{"formula": "In4ZrSc5", "sg": "P4/mmm, #123", "case": "(110) slab, 7.0 Å thin film", "xc": "HSE12s", "work function φ [eV]": 3.88}
{"formula": "YCu2Zn", "sg": "Pnma", "case": "(100) surface, 3.4 Å film", "xc": "HSE06", "work function φ [eV]": 3.64}